At the DFT-PBEsol level, Au on the Pd site (Au_Pd) (site 2 of 2) in Pd3BaGe (Imma) (1-in-18 replacement) shows a substitution energy E_sub of 0.23 eV.
At the DFT (LDA) level, Bi on the Ge site (Bi_Ge) in NbGe2 (P3212) (1-in-18 replacement) (remark: doubtful: it includes the strain energy of another functional's geometry) shows a substitution energy E_sub of 1.88 eV.
At the r2SCAN+rVV10 level, Hf on the Bi site (Hf_Bi) (site 2 of 3) in Bi3SbSe3Te3 (Cm) (1-in-9 replacement) shows a substitution energy E_sub of -1.86 eV.
According to rMS-RPBEl, Ba on the Sr site (Ba_Sr) (20-fold site) in In2Pd7Sr3 (R-3m) (1-in-12 replacement) (remark: doubtful: it includes the strain energy of another functional's geometry) has a substitution energy E_sub of 0.18 eV.
At the DFT-HSE06 level, H on the F site (H_F) in GaTlK2F6 (R-3) (1-in-18 replacement) shows a substitution energy E_sub of 4.39 eV.
At the SevenNet-0 (machine-learned potential) level, Li on the Ge site (Li_Ge) in ordered CaSn0.5Ge0.5Se2 (P2/m) (1-in-4 replacement) shows a substitution energy E_sub of -1.98 eV.
According to DFT-PBEsol, Pd on the Ag site (Pd_Ag) in Cu3AgTi2 (P3m1) (1-in-9 replacement) has a substitution energy E_sub of -0.72 eV.
At the MACE-MPA-0 (machine-learned potential) level, Dy substituting for Y (site 2 of 2) in YInO3 (P63cm) (1 in 6) shows a substitution energy E_sub of -0.10 eV.